DFT results

## c-HfO2 (110) slab in vacuum (Fm-3m, 7 cation layers), both faces clean, not allowed to lower its symmetry
r2SCAN+rVV10 results
remark: not checked against measurements
energy of the parent bulk crystal relative to the bulk monoclinic (P21/c) phase: 203.1 meV per cation

## a free-standing (101) film of 5 cation layers cut from non-polar orthorhombic (Pbcn) ZrO2, indexed on a 5.0 × 5.6 × 5.2 Å cell, bare
r2SCAN+rVV10 results
remark: not checked against measurements
energy of the parent bulk crystal relative to the bulk monoclinic (P21/c) phase: 142.5 meV per cation

## substrate-free Hf0.5Zr0.5O2 film with a thickness of 7 cation layers, cut parallel to the (001) plane of the polar Pca21 crystal, polar axis along c, alternating Hf and Zr planes, clean surfaces labeled by the as-cut polarization
r2SCAN on r2SCAN+rVV10 geometries results
remark: not checked against measurements
energy of the parent bulk crystal relative to the bulk monoclinic (P21/c) phase: 55.3 meV per cation